Simulation summary

ZnCd3Ge4N8 in P1 / vdW-DF-C09 (remark: doubtful: it includes the strain energy of another functional's geometry) / ΔE_mix vs. Pna21 ZnGeN₂ and Pna21 CdGeN₂: 13.99 meV/atom
tetragonal Ag₅ScY₄ in P4/mmm / GGA-PBEsol (remark: without LO-TO splitting) / highest-frequency Γ mode without LO–TO splitting: 192 1/cm
tetragonal TiMgLi₂O₄ (100) surface in I4̄m2, film thickness 10.1 Å / r²SCAN / γ_surf: 0.86 J m⁻²
hexagonal InZnTi₄O₂ in P6̄m2, Sn dopant on a Ti site (Sn_Ti) (site 1 of 2), 1 out of 16 / GGA-PBEsol / energy of substitution: 2.29 eV
trigonal CoScCs₂Br₆ (101̄0) surface in P3̄m1, film thickness 6.6 Å / LDA / ionization potential: 3.17 eV
trigonal Rh₅Te₈ in P3̄m1, Cl dopant on a Te site (Cl_Te) (3-fold site), 1 out of 16 / r²SCAN / a: 7.909 Å / c: 5.653 Å / average distance from the impurity site to the 3 nearest atoms: 2.589 Å / lattice volume change on a per-atom basis: 0.051 %
tetragonal Ag₄TeO₅ (001) surface in I4/m, film thickness 7.8 Å / HSE (remark: doubtful: this k-mesh is coarse for a metal) / CBM depth below vacuum: 5.03 eV
tetragonal Ni₃PtSi₂ in P4mm, Ge dopant on a Si site (Ge_Si) (next to 5 Ni and 4 Pt), 1 out of 8 / LDA / density of states within about 0.4 eV of the Fermi energy: 0.256 states/eV per atom